B15Cu16InS32 (P-4, tetragonal) by r²SCAN => formation energy -0.44 eV per atom